Computed values

chalcopyrite CuAlTe2, H_i defect
functional: r2SCAN+rVV10
remark: in a cell of 8 atoms, sensitive to the k-mesh
E_bind (single H interstitial): -1.17 eV

MgAl2SiN4 (Pmn2_1), H_i defect
functional: DFT (r2SCAN)
remark: in a cell of 32 atoms
E_bind (single H interstitial): -2.89 eV
effective volume of one added hydrogen atom: 2.4 Å3

HfZrN2 (P63/mmc), interstitial H
functional: DFT (r2SCAN)
E_bind (single H interstitial): -0.57 eV
effective volume of one added hydrogen atom: 2.4 Å3
change in total magnetic moment of the cell on adding one H atom: 0.00 Bohr magnetons